Computed values

DFT (r2SCAN) predicts that a neutral Ga vacancy (next to 1 As and 3 Sb) in In5Ga2AsSb6 in Cm (42-atom cell) has a mean outward NN displacement Δr around the defect of -0.158 Å and a largest displacement of a host atom of 0.418 Å.

DFT (r2SCAN) predicts that the V_{Pd}^{×} defect in MoPd2 in I4/mmm, No. 139 (27-atom cell) has a mean outward NN displacement Δr around the defect of -0.025 Å and a largest displacement of a host atom of 0.079 Å.

DFT (r2SCAN) predicts that the V_{Ag}^{×} defect in Au2AgAl in P4/mmm, No. 123 (32-atom cell) has a mean outward NN displacement Δr around the defect of -0.033 Å and a largest displacement of a host atom of 0.061 Å.

DFT (r2SCAN) predicts that the In_{Ti}^{×} defect (15-fold site) in Ti3InN in Cmmm, No. 65 (30-atom cell) has a mean outward NN displacement Δr around the defect of 0.158 Å and a largest displacement of a host atom of 0.159 Å.

DFT (r2SCAN) predicts that the V_{Ge}^{×} defect (next to 1 Si and 3 Sn) in Si3Ge2Sn in Pm, No. 6 (24-atom cell) has a mean outward NN displacement Δr around the defect of -0.237 Å and a largest displacement of a host atom of 0.385 Å.

DFT (r2SCAN) gives the Si_{Ag}^{×} defect in SrAgSi in I-4m2, No. 119 (30-atom cell) a mean outward NN displacement Δr around the defect of -0.152 Å and a largest displacement of a host atom of 0.161 Å.

DFT (r2SCAN) predicts that the Y_{Mg}^{×} defect (site 1 of 2) in CaMg6Y in P-6m2, No. 187 (48-atom cell) has a mean outward NN displacement Δr around the defect of 0.049 Å and a largest displacement of a host atom of 0.133 Å.

DFT (r2SCAN) predicts that a neutral Sn-on-Ge antisite (site 1 of 5) in SnGe5Si8 in R3m (42-atom cell) has a mean outward NN displacement Δr around the defect of 0.136 Å and a largest displacement of a host atom of 0.137 Å.

DFT (r2SCAN) predicts that a neutral N vacancy (site 1 of 8) in In3GaAl4N8 in Pm (32-atom cell) has a mean outward NN displacement Δr around the defect of 0.036 Å and a largest displacement of a host atom of 0.344 Å.

DFT (r2SCAN) gives the Ti_{Au}^{×} defect in Ti3AuC in Cmcm, No. 63 (30-atom cell) a mean outward NN displacement Δr around the defect of 0.000 Å and a largest displacement of a host atom of 0.063 Å.

r²SCAN+D3(BJ) predicts that the v_{S}^{×} defect (site 6 of 8) in VMo2TaS8 in P3m1, No. 156 (36-atom cell) has a mean outward NN displacement Δr around the defect of 0.044 Å and a largest displacement of a host atom of 0.047 Å.

DFT (r2SCAN) gives the Ga_{In}^{×} defect (site 2 of 5) in ordered In0.625Ga0.375P0.5As0.5 in Cm, No. 8 (32-atom cell) a mean outward NN displacement Δr around the defect of -0.131 Å and a largest displacement of a host atom of 0.177 Å.